compound & space group & case & method & remark & result \\
\hline
Ta5N6 & P6_3/mcm, #193 & H bound to the Ta vacancy, lowest in energy of the symmetry-distinct Ta sites, H–N coordination number 1 & r²SCAN & not checked against measurements; the real crystal is probably full of vacancies, unlike this ideal one; a site further from the vacancy may bind it more & binding energy of interstitial H to the vacancy (positive if they attract, without zero-point energy) 0.08 eV; binding energy of interstitial H to the vacancy (positive if they attract, with zero-point energy) 0.13 eV \\
TaSi2 & P6_222, #180 & H bound to the Ta vacancy, H coordination: 2 Si + 1 Ta & PBEsol on rescaled r²SCAN geometries & not checked against measurements & binding energy of interstitial H to the vacancy (positive if they attract, without zero-point energy) 0.53 eV; binding energy of interstitial H to the vacancy (positive if they attract, with zero-point energy from r2SCAN) 0.55 eV \\
MoSi2 & I4/mmm, #139 & H bound to the Mo vacancy, H coordinated by 1 Si & r²SCAN & not checked against measurements & binding energy of interstitial H to the vacancy (positive if they attract, without zero-point energy) 0.67 eV; binding energy of interstitial H to the vacancy (positive if they attract, with zero-point energy) 0.71 eV \\